First-principles data

r²SCAN predicts that an O atom (bonded to 2 In and 1 Zn at 1.86 to 2.10 Å) in a-InGaZnO₄ obtained at a quenching rate of 270 K ps⁻¹ (pristine structure from quench run 8) (remark: such values missed their lab check; a learned potential made the glass) has a quadrupole coupling C_Q of ¹⁷O of 3.88 MHz and a field-gradient asymmetry η of 0.32.